r²SCAN+rVV10 gives a substitutional Y impurity at the Zr site in triclinic ZrSrP2O8 (P-1) (site fraction 1/4) a net spin moment of the cell of 1 μB and a largest spin moment on one atom of 0.309 μB.
DFT (r2SCAN) predicts that a neutral Y vacancy in YSc4AlN6 (P3m1) (48-atom cell) (remark: doubtful: the moment doesn't fit the electron count, so bands are partly filled on this k-mesh) has a net spin moment of the cell of 1.864 μB and a largest spin moment on one atom of 0.231 μB.
GAM gives a substitutional Cu impurity at the Hg site in monoclinic HgPbBaO2Br2 (Cm) (site fraction 1/4) a net spin moment of the cell of 1.002 μB and a largest spin moment on one atom of 0.441 μB.
rMS-RPBEl gives a neutral Ca-site vacancy in cubic CrCaNaH6 (F-43m) (supercell of 36 atoms) a net spin moment of the cell of 10 μB and a largest spin moment on one atom of 2.462 μB.
r²SCAN+SOC predicts that a neutral Ca-site vacancy in cubic CoCaNaH6 (F-43m) (supercell of 36 atoms) has a net spin moment of the cell of 1.995 μB, a largest spin moment on one atom of 0.576 μB and a largest orbital moment on one atom, in size of 0.037 μB.
DFT (PBEsol) predicts that a substitutional W impurity at the Am site in hexagonal AmRbCO5 (P63/mmc) (site fraction 1/6) has a net spin moment of the cell of 21 μB and a largest spin moment on one atom of 3.577 μB.
DFT (r2SCAN) predicts that a substitutional Te impurity at the I site in trigonal PbThI6 (P-31c) (site fraction 1/24) has a net spin moment of the cell of 1 μB and a largest spin moment on one atom of 0.579 μB.
PBEsol+SOC gives Fe substituting for Pt in SnPtO4 (I41md) (25% Fe) (remark: doubtful: the moment doesn't fit the electron count, so bands are partly filled on this k-mesh) a net spin moment of the cell of 2.611 μB, a largest spin moment on one atom of 2.286 μB and a largest orbital moment on one atom, in size of 0.094 μB.
DFT (PBEsol) gives a substitutional Zn impurity at the Si site in thortveitite-type In2Si2O7 (site fraction 1/8) a net spin moment of the cell of 2 μB and a largest spin moment on one atom of 0.384 μB.
hybrid DFT (HSE06) predicts that a substitutional Al impurity at the Ge site in tetragonal ordered Sn0.5Ge2Si0.5N4 (I-4) (site fraction 1/8) has a net spin moment of the cell of 1 μB.
DFT (r2SCAN) predicts that a substitutional Pt impurity at the Rh site in cubic RhSrKH6 (F-43m) (site fraction 1/8) (remark: doubtful: the moment doesn't fit the electron count, so bands are partly filled on this k-mesh) has a net spin moment of the cell of 0.778 μB and a largest spin moment on one atom of 0.060 μB.
DFT (PBEsol) gives a neutral Ga-site vacancy in tetragonal NbGaO4 (I41md) (supercell of 36 atoms) (remark: doubtful: the moment doesn't fit the electron count, so bands are partly filled on this k-mesh) a net spin moment of the cell of 2.763 μB and a largest spin moment on one atom of 0.780 μB.
DFT (PBEsol) predicts that a substitutional Ga impurity at the Hg site in rhombohedral ordered Rb0.5Na0.5HgBr3 (R-3) (site fraction 1/8) has a net spin moment of the cell of 1 μB and a largest spin moment on one atom of 0.354 μB.
DFT-LDA predicts that neutral Pb on the Se site (site 4 of 4) in trigonal Pb2MgSe3 (P-3m1) (supercell of 48 atoms) (remark: doubtful: the moment doesn't fit the electron count, so bands are partly filled on this k-mesh) has a net spin moment of the cell of 0.906 μB and a largest spin moment on one atom of 0.314 μB.
DFT-LDA gives a neutral O self-interstitial in triclinic KH4MnO2Cl3 (P-1) (supercell of 44 atoms) a net spin moment of the cell of 20 μB and a largest spin moment on one atom of 4.790 μB.
LAK predicts that a substitutional Ag impurity at the Mg site in MgO (site fraction 1/16) has a net spin moment of the cell of 1 μB and a largest spin moment on one atom of 0.441 μB.
r²SCAN+D3(BJ)-ATM gives a substitutional Ir impurity at the Si site in chalcopyrite ZnSiAs2 (site fraction 1/8) (remark: doubtful) a net spin moment of the cell of 0.999 μB and a largest spin moment on one atom of 0.308 μB.
r²SCAN+D3(BJ)-ATM gives a neutral Cl vacancy in InSbCl6 (P312) (24-atom cell) a net spin moment of the cell of 1 μB and a largest spin moment on one atom of 0.252 μB.
DFT (r2SCAN) predicts that S substituting for Cl in La2CN3Cl (Cmmm) (1 in 4) (remark: doubtful) has a net spin moment of the cell of 0.333 μB and a largest spin moment on one atom of 0.078 μB.
DFT (r2SCAN) gives a neutral F-site vacancy in tetragonal ZnSrSbF (P4/nmm) (supercell of 32 atoms) (remark: doubtful: the moment doesn't fit the electron count, so bands are partly filled on this k-mesh) a net spin moment of the cell of 0.778 μB and a largest spin moment on one atom of 0.024 μB.
HISS gives a substitutional Zr impurity at the Y site in hexagonal YSeF (P-6m2) (site fraction 1/8) (remark: doubtful) a net spin moment of the cell of 1 μB.
DFT (PBEsol) gives Cr substituting for Sb in rhombohedral Sb2Te3 (R-3m) (1 in 14) a net spin moment of the cell of 3 μB and a largest spin moment on one atom of 3.518 μB.
r²SCAN+D3(BJ) gives Hf substituting for W in wolframite-type MgWO4 (P2/c) (1 in 8) a net spin moment of the cell of 2 μB and a largest spin moment on one atom of 0.732 μB.
DFT (PBEsol) predicts that a substitutional Sb impurity at the Se site (site 3 of 3) in a sheet of ordered InSe0.75S0.25 (site fraction 1/12) has a net spin moment of the cell of 1 μB and a largest spin moment on one atom of 0.228 μB.
DFT (r2SCAN) gives Cr substituting for Ni in Ni2VPO7 (Cm) (1 in 6) a net spin moment of the cell of 14 μB.
hybrid DFT (HSE06) gives a substitutional Cu impurity at the Ni site (site 2 of 2) in rhombohedral Ni2MgSbO6 (R3) (site fraction 1/8) (remark: doubtful) a net spin moment of the cell of 9 μB and a largest spin moment on one atom of 1.608 μB.
DFT (PBEsol) predicts that triclinic In4Ca2O7N (P1) (pair in the far arrangement) has a net spin moment of the cell of 2 μB, a largest spin moment on one atom of 0.589 μB and an interaction energy of the pair (negative for attraction) of -0.030 eV.
r²SCAN+D3(BJ) predicts that a neutral P-site vacancy (site 5 of 5) in trigonal Al4In2P5As (P3m1) (supercell of 48 atoms) (remark: doubtful: the moment doesn't fit the electron count, so bands are partly filled on this k-mesh) has a net spin moment of the cell of 0.556 μB and a largest spin moment on one atom of 0.052 μB.
DFT-LDA gives a neutral In-site vacancy (site 1 of 5) in monoclinic AlIn5NP5 (Cm) (supercell of 24 atoms) (remark: doubtful: the moment doesn't fit the electron count, so bands are partly filled on this k-mesh) a net spin moment of the cell of 1.915 μB and a largest spin moment on one atom of 0.477 μB.
TASK predicts that a neutral Ga-site vacancy in rhombohedral Al5GaP6 (R3) (supercell of 48 atoms) has a net spin moment of the cell of 2.986 μB and a largest spin moment on one atom of 0.319 μB.
r²SCAN+rVV10 predicts that a substitutional Ta impurity at the vanadium site in orthorhombic VMg3O4 (Cmmm) (site fraction 1/4) has a net spin moment of the cell of 0.000 μB and a largest spin moment on one atom of 2.302 μB.
DFT (PBEsol) predicts that a neutral Ba-site vacancy in tetragonal BaLiOH (P4/nmm) (supercell of 32 atoms) (remark: doubtful: the moment doesn't fit the electron count, so bands are partly filled on this k-mesh) has a net spin moment of the cell of 1.414 μB and a largest spin moment on one atom of 0.170 μB.